{"formula": "ordered ZnTe₀.₂Se₀.₈", "sg": "I4̄m2", "xc": "r²SCANh", "calculated energy band gap [eV]": 2.15}